Computed values

| compound | symmetry | system | method | remark | result |
|---|---|---|---|---|---|
| amorphous SiO2 surface at a coverage of 4.1 OH per nm² | - | C atom (in a molecule with no bond to the surface; bonded to 3 H and C) of intact adsorbed HNEtMe, coverage = 0.69/nm2 | r2SCAN on r2SCAN+rVV10 geometries | one small patch, and a learned potential made the glass; the surface is metastable, as it has a lower form; at best metastable, as a reacted form is lower | Bader charge of C (ground state) -0.03 e; Bader charge of C (with the core hole, counting its charge) -1.13 e; adsorbate's gain of Bader electrons with the core hole (which overstates the charge transfer) 0.07 |
| substrate-free film of 10 cation planes cut parallel to (110) from a halite-type AlN crystal (Fm-3m) | - | double-sided adsorption, 5 H2O per side per (2×2) cell of 46 Å² | r2SCAN+rVV10 | the same calculation in HSE06 missed its lab check; some molecules are loosely bound and turn easily; sensitive to the arrangement of H; the k-mesh can miss a band edge | ionisation energy (from the bulk band edge, mean of both faces) 2.94 eV |
| the reaction CH3OH* → CH3* + OH* on Al/Cu-terminated η2-CuAl(001) (axes b < c < a) | - | - | rev-vdW-DF2 | not checked against measurements | reaction energy (each species adsorbed separately) -1.64 eV |
| Si22C22O33H66 supercell representing low-k OSG (SiCOH) with one terminal methyl per Si | - | reaction Si-CH3 + H2S → Si-SH + CH4 of one molecule with one Si-CH3 bond, at one 1.84 Å bond picked as typical, with the attacked Si bonded to O at 1.63, O at 1.63, O at 1.63 and C at 1.84 Å, and the leaving C to 3 H and 1 Si at angles of 111°, 111° and 111° to the bond, with the molecule beside it, before it reacts | r2SCAN+rVV10 | the glass is a bond-switching model | Bader charge of the attacked Si 3.15 e; Bader charge of the leaving C -0.75 e; Bader charge of the molecule's S 0.04 e; Bader charge of the transferred H -0.04 e |
| non-crystalline MgAl2O4 | - | one N2 molecule, lowest-energy interstitial site of one cell, centre 2.54 Å from the nearest pristine host atom, shortest contact with the host N···Mg 2.45 Å, static configuration | r2SCAN+rVV10 | a learned potential made the glass | harmonic wavenumber of the guest with the glass held still (highest mode) 2480 cm-1; harmonic wavenumber of the guest with the glass held still (2nd highest mode) 280 cm-1; harmonic wavenumber of the guest with the glass held still (3rd highest mode) 260 cm-1; harmonic wavenumber of the guest with the glass held still (4th highest mode) 240 cm-1; harmonic wavenumber of the guest with the glass held still (5th highest mode) 190 cm-1; harmonic wavenumber of the guest with the glass held still (6th highest mode) 180 cm-1 |
| wet-etch step in which aqueous F⁻ breaks the Sc-N bond of the ScN cluster model ScF2(H2O)-NHSc(OH)2(H2O) | - | with 3 extra explicit water molecules and 1 M etchant, route where the new group first attaches to the metal | r2SCAN-D4/SMD//B3LYP-D4 | this method missed its lab check; includes the metal's uptake of water; the metal may hold too few waters; forms with a further bridge, which can be much lower, were left out | Gibbs energy of the reactant complex relative to the separated reactants (25 °C) -70.9 kJ/mol; Gibbs energy of the first transition state relative to the separated reactants (Sc-F forms, 25 °C) -37.9 kJ/mol; Gibbs energy of the intermediate relative to the separated reactants (with the bond whole and a new group other than water on the metal, 25 °C) -93.0 kJ/mol; Gibbs energy of the second transition state relative to the separated reactants (Sc-N breaks and H transfer, 25 °C) -47.2 kJ/mol; Gibbs energy of the product complex relative to the separated reactants (25 °C) -159.0 kJ/mol |
| magnesium oxide | Fm-3m, No. 225 | V(O)–Ti(Mg) pair, charge +1, spin 1/2, about C2v symmetry, nucleus: O with 5 Mg at 2.11 to 2.12 Å and 1 Ti at 2.13 Å, 2.13 Å from the atom with the most spin | r2SCAN on HSE06 geometries | the sign means little, as η is near 1 | quadrupole coupling eQVzz/h of ¹⁷O 0.72 MHz |
| Si dangling bond (backed by two N and one O) with added O near the interface of Si2N2O on Si(001) | - | 3.4 Å from interface 2 on the amorphous Si2N2O side | HISS | one site in one model; shallow levels aren't counted; a lower structure may be missing; the passivant also bonds to other atoms | stable charge across the gap of Si -1 e |
| Ta(CH3)3(NH)Cl2(ads) → Ta(CH3)2(NH)Cl2(ads) + CH3(ads) on ε-TaN(10-11) (N termination) | - | - | harmonic transition-state theory on r2SCAN+rVV10//rev-vdW-DF2 | the same calculation in rev-vdW-DF2 missed its lab check on barriers | log10 of the forward rate constant in s⁻¹ (200 °C) 10.9; log10 of the forward rate constant in s⁻¹ (300 °C) 11.2; log10 of the forward rate constant in s⁻¹ (400 °C) 11.4; log10 of the backward rate constant in s⁻¹ (300 °C, per site at unit coverages) -6.1 |
| HZO | P-1, No. 2 | Pd(Hf), ordered alloy | r²SCAN | the spin is unsure | local moment on the Pd atom (charge -3, in its PAW sphere) 0.73 μB |
| AlH2(CH3) adsorbed on the Al/Ru termination of RuAl(110) | - | - | rev-vdW-DF2 | this method missed its lab check; a bond is so stretched that an adsorbate may be little more than its pieces | adsorption energy (negative if bound) -3.94 eV; formation energy (against Al(s), CH4(g) and H2(g)) -2.36 eV |
| Ba-doped m-Hf0.5Zr0.5O2 (P21/c), 3.12 cat% Ba, with 1.56% compensating O vacancies | - | on a (001) polar-phase template at -2% epitaxial strain, in its own energetically favored orientation, one Zr16Hf15BaO63 quasirandom configuration | LDA | not checked against measurements | energy relative to the polar Pca21 film -17.1 meV per formula unit |
| Ni2Al3 | P-3m1 | Mn on Al's site, the lowest of the inequivalent sites | PBEsol on r2SCAN geometries | not checked against measurements | solution energy (against bulk Mn and bulk Al) 1.64 eV |
| the gas-phase reaction AlH2(SiH3) → AlH + SiH4 | - | - | transition-state theory on r2SCAN-D4//PBE0-D3(BJ) | not checked against measurements | log10 of the high-pressure rate constant in s⁻¹ (300 °C) -2.7; log10 of the high-pressure rate constant in s⁻¹ (400 °C) -0.5 |
| SiMe4 adsorbed on bare β-Si3N4(0001) | - | not dissociated, surface concentration 0.67E14 cm-2 | HSE06-D3//r2SCAN+rVV10 | not checked against measurements; the surface is metastable, as it has a lower form; at best metastable, as a reacted form is lower in r2SCAN+rVV10 | adsorption energy (negative if bound) -1.36 eV |
| amorphous InGaZnO_x (In/Ga/Zn molar ratio 3/1/1) | - | O atom (neighbours Ga at 1.91 Å (which has 5 O), In at 2.07 Å (5 O), In at 2.15 Å (6 O)), defect-free quenched configuration #5 | r2SCAN ΔSCF | not checked against measurements; a learned potential made the glass | core-level O 1s binding-energy shift (relative to its element's mean in the defect-free film) -0.29 eV |